Simulation summary

* the second intermediate in the aqueous cleavage of the Ti-N bond of Ti(NH2)3-NHTi(NH2)3 (a cluster model of a nitrogen-rich nitride of Ti) by HO2⁻ (keeping its O-O bond), 3 further explicit waters, etchant at 1 mol/L, a path on which the metal first binds the new group; at this point: with the bond whole and a new group other than water on the metal: ωB97M-V/SMD//B3LYP-D4 Ti(central)–N(leaving) Wiberg index 0.47, IAO atomic charge at the Ti centre 1.28 e, q_IAO(leaving N) -0.93 e
* initially bare Si(111), with adatoms and rest atoms (2×2), after adsorbing 5.9 HBr per nm², 1.53 nm² cell: HSE06//r²SCAN+rVV10 (remark: a rebuilt layer, which a real surface needn't reach; r2SCAN+rVV10 missed its lab check on level shifts) valence band edge of the top half of the slab, referenced to the vacuum level -5.87 eV, LUMO level of the upper half of the slab relative to vacuum -4.19 eV
* AlN, complex of a Ge atom occupying an Al lattice site and a B atom occupying an Al lattice site, charge -1, atom: Ge with 3 N at 2.00 to 2.05 Å, part of the defect: r²SCAN ΔSCF (remark: such values missed their lab check) Ge 2p core-level binding energy shift relative to substitutional Ge on the Al site in charge state +1 -2.63 eV, Ge 2p initial-state CLS vs. Ge_Al (q = +1) -2.38 eV, final-state contribution to the Ge 2p core-level shift relative to Ge on the Al site in charge state +1 -0.25 eV
* amorphous In-Zn-O with In:Zn = 1:2, O atom (bonded to 2 In and 2 Zn; 2.54 Å from the defect) at an O vacancy (charge 0; the missing O was bonded to 2 In and 2 Zn; nearest metals Zn at 2.1 Å, Zn at 2.2 Å, In at 2.3 Å, In at 2.6 Å and Zn at 3.3 Å): r2SCAN (remark: not checked against measurements; a learned potential made the glass; with the core hole its sign may differ) initial-state ΔBE(O 1s) vs. the O mean in the defect-free film 0.03 eV, initial-state O 1s core-level shift (CLS) from the same atom's binding energy in the pristine structure 0.14 eV
* layered hexagonal AlN alloyed with Mg and Sn (25% and 25% of the cation sublattice, respectively), flat layers imposed, fully relaxed, single Al24Mg12Sn12N48 SQS: r²SCAN+rVV10 (remark: not checked against measurements) unit-cell parameter a 3.459 Å, unit-cell dimension along the c axis 4.389 Å
* single F atom on a freestanding 1H-WS2 monolayer with one S vacancy in the top surface: rev-vdW-DF2 on r²SCAN+rVV10 geometries (remark: barely checked against measurements) binding energy E_b at the lowest-energy site (with respect to the isolated atom, positive for binding) 4.19 eV, energy relative to ½ F2, at its deepest site -3.01 eV, deepest-site energy with respect to the adsorbed atom on the undefected layer -2.51 eV
* Hf0.5Zr0.5O2 in the polar orthorhombic Pca2_1 phase, Hf16Zr16O64 SQS (one configuration), (011) film strained biaxially by -2%, collective polarization reversal, o-t-o path: PBEsol (remark: the same calculation in r2SCAN+rVV10 missed its lab check; real films switch at far lower fields) ideal coercive field from the steepest point of the switching energy profile, forward 13.0 MV/cm, ideal coercive field from the steepest point of the switching energy profile, backward 13.5 MV/cm
* polar orthorhombic (Pca21) HfO2 with Mg on 6.25% of the cation sites and compensating vacancies on 3.12% of the O sites, (111) film at +2% biaxial strain, one quasi-random Hf30Mg2O62 cell, uniform polarization reversal with oxygen crossing the cation planes, through Pbcm: r²SCAN+rVV10 (remark: not checked against measurements) activation barrier for ferroelectric switching 185.6 meV per formula unit, energy of the polarization-reversed state with respect to the starting state, for a fixed dopant arrangement 25.2 meV per formula unit, P_s along c (ΔP/2) 72.1 μC/cm2, spontaneous polarization in the film thickness direction 41.0 μC/cm2
* amorphous In-Ga-Zn oxide (In:Ga:Zn = 1:3:2), O atom (neighbours Ga at 1.89 Å (which has 4 O), Zn at 1.93 Å (3 O), Ga at 1.96 Å (5 O); 2.99 Å from the defect) at an O vacancy (charge 0; the missing O was bonded to 2 Ga and 1 Zn; nearest metals Ga at 1.5 Å, Ga at 1.6 Å, Zn at 1.9 Å, Ga at 3.5 Å and Zn at 3.5 Å): HSE06 ΔSCF on r²SCAN geometries (remark: not checked against measurements; a learned potential made the glass) ΔE_B(O 1s) with respect to the pristine-film O average -0.16 eV
* m-HfO2, complex of interstitial Li and a Lu atom occupying a Hf lattice site, charge +1, spin 1/2, about C1 symmetry, nucleus: O with 2 Hf at 2.14 to 2.16 Å and 1 Lu at 2.31 Å, with the most spin: r²SCAN on HSE06 geometries (remark: in a test radical the isotropic part was over 25% off the all-electron value) a_iso(¹⁷O) -73.9 MHz, anisotropic ¹⁷O hyperfine coupling constant b (A∥ = a + 2b) -93.8 MHz
* substitutional Cl on the Co site at the Σ3 (112)[1-10] symmetric tilt grain boundary in CoSi2 (fluorite structure), Co substitutional site, 2.0 Å off the boundary plane, 1 solute/1.04 nm²: r2SCAN (remark: not checked against measurements) segregation energy relative to a substitutional site in bulk CoSi2 (negative = favorable segregation) 0.30 eV
* single Ag adatom on Ru(0001) with both in-plane lattice constants reduced by 3%: transition-state theory on r²SCAN+rVV10 (remark: not checked against measurements; only a scale, as the barrier is under 3 kT) single-path hopping rate in the most favorable direction at 25 °C 9.7e+10 s⁻¹, single-path hopping rate in the most favorable direction at 100 °C 1.6e+11 s⁻¹, single-path hopping rate in the most favorable direction at 250 °C 2.7e+11 s⁻¹, single-path hopping rate in the most favorable direction at 400 °C 3.7e+11 s⁻¹
* aqueous conversion of [Hg(CH2N5)(OH)(H2O)] (T-shaped, singlet, ligand bound by 1 ring N) to [Hg(CH2N5)(OH)] (linear, singlet, ligand bound by 1 ring N), balanced by liquid water; ligand, in any protonation state: 5-aminotetrazolate: ωB97M-V/SMD//B3LYP-D4 with no outer waters (remark: not checked against measurements) standard-state Gibbs free energy change (25 °C) -4.5 kJ/mol
* NF3 on fluorinated β-phase Ga2O3(010) with terminal and bridging F densities of 2.9 and 8.7 nm⁻², molecularly adsorbed at 0.73 per nm²: ωB97M-V//r²SCAN+rVV10 (remark: not checked against measurements; the surface is metastable, as it has a lower form) adsorption energy (negative if bound) -0.49 eV
* aqueous-phase Si–O bond cleavage by H2O in a Si(CH3)F2-OSiH3 cluster model of low-k organosilicate glass, +3 explicit H2O, pure H2O, associative: PBE0-D3(BJ)/SMD//B3LYP-D4 (remark: this method missed its lab check) free energy of activation ΔG_act (25 °C, max. rise from reactants or any prior minimum) 70.2 kJ/mol, log10 of the Eyring rate constant per bond (s⁻¹) in pure water at 25 °C 0.5
* F-covered anatase TiO2(101) surface with 5.2 nm⁻² terminal and 5.2 nm⁻² bridging F, C atom (bonded to 2 O and C) of intact adsorbed acetic acid, adsorbed at an areal density of 0.86/nm²: r²SCAN ΔSCF on r²SCAN+rVV10 geometries (remark: not checked against measurements; less sure, as electrons probably drifted into a level that the hole pulls down) C 1s core-level shift (CLS) from the line of C with bonds to 2 O and to C in gas-phase AcOH 0.70 eV, C 1s BE shift due to final-state effects (ref. C bound to 2 O and C in AcOH vapour) -1.81 eV
* ordered Hf0.5Zr0.5O2 [Pc, monoclinic], complex of a Si atom occupying a Hf lattice site and a N atom occupying an O lattice site, polar orthorhombic phase, Hf and Zr in alternate (001) planes, charge -1, at a 4-fold site of O, C1 symmetry, local vibrational mode: the 2nd highest of 3: r2SCAN (remark: its lab check passed, but had no case like this) isotopic shift Δν in the harmonic approximation (³⁰Si relative to ²⁸Si at the Si atom of the defect) -11.2 cm⁻¹, Δω_harm (¹⁴N → ¹⁵N at the defect N) -1.2 cm⁻¹
* zinc blende GaN with As on 2.08% of the anion sites, stress-free, Ga48N47As cell: r²SCAN+rVV10 (remark: not checked against measurements) unit-cell parameter a 4.513 Å
* polar orthorhombic (Pca21) Hf0.5Zr0.5O2 with Sn on 6.25% of the cation sites, on a (001) polar-phase template at +2% epitaxial strain, in its own energetically favored orientation, one Hf15Zr15Sn2O64 quasirandom configuration: PBEsol (remark: not checked against measurements) total energy relative to the ferroelectric orthorhombic (Pca2_1) film -12.0 meV per formula unit
* CdTe, complex of an In atom occupying a Cd lattice site and an As atom occupying a Te lattice site, charge 0, atom: Cd with 1 As at 2.62 Å and 3 Te at 2.87 to 2.88 Å, 2.6 Å from the defect: r2SCAN net Bader charge on Cd in the ground state 0.58 e, change in Cd Bader charge relative to the perfect crystal -0.02 e
* zinc-blende-type Al0.75Sc0.25N alloyed with Zn and Si at cation fractions of 4.17% and 4.17%, respectively, fully relaxed, single Al32Sc12Si2Zn2N48 SQS: r²SCAN+rVV10 (remark: not checked against measurements) energy above the wurtzite phase 103.3 meV per formula unit
* acid ionization reaction C4H5O5⁻(aq) ⇌ H⁺(aq) + C4H4O5²⁻(aq), ligand, in any protonation state: L-malate: ωB97M-V/SMD//B3LYP-D4 with 12 explicit outer waters (remark: the method's mean absolute error on like measurements is 1.1 log units) acid dissociation constant (pKa) at 25 °C 4.0, Δ_rG° at 25 °C 22.8 kJ/mol
* Hf-O hydrolysis TS in water, Hf(OH)3-OHf(OH)3 cluster model of HfO2, 2 further explicit waters, in pure water, hydrolysis; at this point: Hf-O breaks: B3LYP-D4/C-PCM Hf-O bond distance (bond to the leaving group) 3.234 Å, abs(ν_imag) 95 cm⁻¹
* (101)[010] symmetric tilt grain boundary in C11b MoSi2, 0 K tensile test normal to the GB at fixed cross section, bicrystal model with 30 sites, 3.2 Å smallest width and 15 Å GB spacing, plane waves up to 450 eV, elongation relative to the clean bicrystal, tension positive: PBEsol tensile stress at 0% strain 0.4 GPa, tensile stress at 3% strain 12.3 GPa, tensile stress at 6% strain 22.1 GPa, tensile stress at 9% strain 29.7 GPa, tensile stress at 12% strain 35.3 GPa, tensile stress at 15% strain 38.6 GPa
* loss of one O atom from adsorbed MoOCl4 to the Mo(321) surface, leaving MoCl4* and O*, at a NH precoverage of 10.8 per nm², slab cell with a surface area of 1.11 nm²: harmonic transition-state theory on RPBE//rev-vdW-DF2 (remark: the layer rearranges into a higher form than its reference, and a lower one may exist; only an estimate, as no saddle converged; may be too fast, as any rise to the separated fragments isn't counted) log10 of the reactive uptake coefficient at 300 °C, excluding site blocking by the layer 0.0
* TaSi2 [P6222, hexagonal], Cr atom occupying a Si lattice site: r2SCAN QTAIM atomic charge q(Cr) 0.48 e, Cr magnetic moment 2.85 Bohr magnetons, relaxation volume 3.9 Å^3, minimum Cr-Si distance 2.53 Å, minimum Cr-Ta distance 2.67 Å
* bixbyite In2O3, complex of a Ga atom occupying an In lattice site and a Ga atom occupying an In lattice site, charge +1, spin 1/2, on the In site with 6 O at a mean 2.18 Å and the In site with 6 O at a mean 2.19 Å, about C1 symmetry, nucleus: O with 1 Ga at 2.08 Å and 2 In at 2.19 to 2.31 Å, with the most spin: PBEsol on HSE06 geometries a_iso(¹⁷O) -24.7 MHz, anisotropic ¹⁷O hyperfine coupling constant b (A∥ = a + 2b) -86.4 MHz, nuclear quadrupole coupling constant of ¹⁷O -7.49 MHz, Voronoi spin population of the atom 0.586 electrons
* IrAl [Pm-3m], Mo on Ir's site: RPBE on r²SCAN geometries (remark: not checked against measurements; may not be converged with the cell's size) solution energy of Mo relative to bulk Mo and bulk Ir 1.09 eV
* HCOOH on Ir(100): r²SCAN+rVV10//rev-vdW-DF2 (remark: the same calculation in rev-vdW-DF2 missed its lab check) adsorption energy E_ads (negative = bound) -1.06 eV, formation energy E_f with respect to gaseous H2O, CH4 and H2 1.20 eV
* amorphous InGaZnO4 with 6.9 OH per nm², reaction O-H* + SiMe3(NHSiMe3) → O-SiMe3* + SiMe3(NH2) (first ligand exchange), 1.16 nm² cell: r²SCAN+rVV10 (remark: one patch of a glass that a learned potential made) ΔZPE‡ relative to the adsorbed pre-reaction complex 0.05 eV, zero-point energy correction to the transition-state energy relative to the separated reactants 0.08 eV, zero-point correction to the adsorption energy of the unreacted molecule 0.03 eV, ΔZPE (separated reactants → separated products) 0.00 eV
* the reaction Co(CH3CH(CH2)NC(CH3)NCH(CH3)CH3)(iPr-amd)* → Co(iPr-amd)* + CH3CH(CH2)NC(CH3)NCH(CH3)CH3* on Co(0001), iPr-amd: N,N'-diisopropylacetamidinate: harmonic transition-state theory on rev-vdW-DF2 (remark: this method missed its lab check on barriers; the barrier may be far too high, as the path may not begin at the reactant's lowest pose) log10 of the forward rate constant in s⁻¹ at 200 °C 8.1, log10 of the forward rate constant in s⁻¹ at 300 °C 9.2, log10 of the forward rate constant in s⁻¹ at 400 °C 10.0, log10 k_b (s⁻¹ per site, unit coverages) at 300 °C 6.5
* Ru54Si36N10 in amorphous form, generated by the melt-quench method, ionic motion neglected: LDA + Kubo-Greenwood on PBEsol geometries (remark: the same calculation in r2SCAN missed its lab check on glasses; quenched so fast that a real film may be bonded otherwise; a learned potential made the glass) residual resistivity 234 μΩ-cm